Crystal  Symmetry  System  Method  Result
ZrPtAg₂O₅  #31  -  r²SCAN  density 7.99 g/cm³; energy above competing phases 73 meV/atom; cohesive energy 4.92 eV/atom
LaHfO₆As  #2  spin polarisation off  r2SCAN+rVV10  density 7.11 g/cm³; cohesive energy 6.46 eV/atom